First-principles data

With HSE06, we obtain for Ag$_2$ZnSnS$_4$ (silver zinc tin sulfide) [I$\bar{4}$2m, #121] a computed E$_g$^dir of 1.34 eV and a computed energy gap including spin-orbit interaction of 1.33 eV.
Calculations on Ce$_2$FeO$_5$ [Pnma, #62] with HSE06 yield a computed E$_g$^dir of 0.34 eV and a computed energy gap including spin-orbit interaction of 0.34 eV.
With r2SCAN, we obtain for La$_2$Au$_2$O$_5$(OH) [P1, #1] a magnetic moment per atom of 0.00 μ_B/atom.
With optB86b-vdW, we obtain for Sr$_2$Pt [R$\bar{3}$m, #166] a formation energy from the elements of -0.63 eV atom⁻¹.
Calculations on Ni$_{16}$Ti$_7$SnO$_{32}$ [P$\bar{4}$3m, #215] with HSE06 (remark: the magnetic order is undecided) yield a magnetic moment per atom of 0.29 μ_B/atom.
Calculations on corundum-type Mg$_4$Nb$_2$O$_9$ with r2SCAN yield a formation energy of a surface O vacancy of 6.01 eV.
Calculations on ZnBeO$_2$ [I$\bar{4}$2d, #122] with HSE06 yield a computed E$_g$^dir of 4.61 eV, a ρ$_{calc}$ of 4.91 g/cm3 and a ΔE vs. competing phases of 55 meV atom⁻¹.
Calculations on the (100) face of Cd$_2$Mn$_3$O$_8$ [C2/m, #12] with r2SCAN yield a H adsorption energy at an anion site of -0.34 eV.